Formula, Symmetry, Case, Method, Remark, Result
NiCu3Al3, R3m, "(11-20) surface, 5.4 Å film", DFT (r2SCAN), -, calculated bandgap energy 0.0 eV
rhombohedral Fe6Mn2Co, #148, -, DFT (PBEsol), -, modulus of rigidity (Hill average) 111.0 GPa; aggregate Young's modulus Y (VRH) 287.3 GPa; maximum phonon frequency at Γ (simulation cell) 309.8 cm^-1; maximum local spin moment 2.140 μ_B; ΔH_mix relative to Fe2Co (P-3m1) and Fe2Mn (P-3m1) 7.514 meV per atom; ν (Hill average) 0.295
triclinic Pb2AuI7, #2, -, DFT (PBEsol), -, K_0 14 GPa
orthorhombic Ti3Rh, #63, "(001)-oriented surface, 13.1 Å slab", rev-vdW-DF2, doubtful: it includes the strain energy of another functional's geometry, E_surf 2.2 J/m²
NbSn4S8Se2, P-3m1, "Br substituting for Se, 1 in 6", HSEsol, -, density of states N(E) averaged over approximately E_F ± 0.4 eV 0.203 states/eV per atom
tetragonal Y6Ag4AlGa, #139, -, rev-vdW-DF2, -, density of states N(E) averaged over approximately E_F ± 0.4 eV 0.790 states/eV per atom
CdSe, -, "(10-10) film, about 11 Å thick, with Te for the outermost Se", MS2, -, calculated bandgap energy 1.0 eV
hexagonal Hf3Ta2Ge3, #193, "Ge-site Sn, 1/12 substitution", DFT (PBEsol), -, ΔE_sub 1.2 eV
Cd3SeTe2, Cm, "Sb substituting for Te (site 3 of 4), 1 in 12", r²SCAN-L, doubtful: it includes the strain energy of another functional's geometry, ΔE_sub 1.7 eV
trigonal Cs3Rb3Bi2, #156, "(11-20)-oriented surface, 16.1 Å slab", hybrid DFT (HSE06), doubtful, calculated bandgap energy 0.3 eV
monoclinic Pd5Au2Zn2, #12, -, SG4, -, density of states N(E) averaged over approximately E_F ± 0.2 eV 0.462 states/eV per atom
orthorhombic HfTi2Sb, #63, "(110)-oriented surface, 7.6 Å slab", hybrid DFT (HSE06), -, calculated bandgap energy 0.0 eV
LuPt5As, P4/mmm, -, DFT (r2SCAN), -, density of states N(E) averaged over approximately E_F ± 0.4 eV 0.253 states/eV per atom
Ga2Si2O7, P21/c, "Al substituting for Ga, 1 in 8", GW (G0W0 from HSE06), -, calculated largest energy gap near the Fermi level 7.353 eV; calculated E_gap (HOMO-LUMO) 7.353 eV
ZnGeO3 ilmenite, -, "Zn-site Au, 1/8 substitution", hybrid DFT (HSE06), doubtful: it includes the strain energy of another functional's geometry, ΔE_sub 5.6 eV
monoclinic Au6Ag2In, #12, -, PET-OMAD-S (machine-learned potential), -, lowest q = 0 optical phonon frequency ν_opt (minus sign if imaginary) 46.17 cm^-1
trigonal La2PbI2, #164, "freestanding sheet, 2-layer", rVV10, -, calculated minimum direct band gap 0.354 eV
cubic NbVF6, #225, "neutral F interstitial, 32-atom simulation cell, with respect to the elemental phases", r²SCAN-L, not the ground state; doubtful: it includes the strain energy of another functional's geometry, formation energy -2.0 eV
Fe2Co3, -, "(0001) film, about 8 Å thick ({111} on the underlying cubic axes), with Ni for the outermost Co", DFT (PBEsol), -, net spin moment 1.9 μ_B/atom
triclinic LaAu3As2, #2, "La-site Ba, 1/4 substitution", DFT (r2SCAN), -, density of states N(E) averaged over approximately E_F ± 0.4 eV 0.226 states/eV per atom
tetragonal HfTaFe2Ga10, #139, -, rSCAN, -, density of states N(E) averaged over approximately E_F ± 0.4 eV 0.405 states/eV per atom
monoclinic LuScTa2O8, #3, -, r²SCAN0, -, calculated largest energy gap near the Fermi level 6.907 eV; calculated E_gap (HOMO-LUMO) 6.907 eV
ScPtPdZn, I-4m2, "neutral Pt vacancy, 32-atom cell", DFT (r2SCAN), -, mean radial displacement of the defect's first coordination shell (positive outward) -0.010 Å; max. displacement of host atoms 0.091 Å
orthorhombic perovskite LaScO3, -, "O-site P (5-fold site), 4.17% P-doped", hybrid DFT (HSE06), -, lattice parameter a 5.903 Å; b lattice parameter 8.076 Å; cell length c 5.748 Å; average of the 2 shortest interatomic distances from the doping site 2.414 Å; relative variation of the volume per atom 3.364 %